First-principles data

crystal & space group & case & method & result \\
\hline
tetragonal GeSb₂Se₄ & I4̄m2, #119 & 1 GPa & PBE & lattice constant a 5.700 Å; lattice constant c 11.24 Å; density 5.746 g/cm³; mean distance to the nearest neighbour 2.819 Å; shortest distance from Se to its first shell of neighbours 2.779 Å; longest distance from Se to its first shell of neighbours 2.853 Å \\
orthorhombic BaHfInSi₂ & Cmmm, #65 & 1.5 GPa & r2SCAN & density of states within about 0.2 eV of the Fermi level 0.350 states/eV per atom \\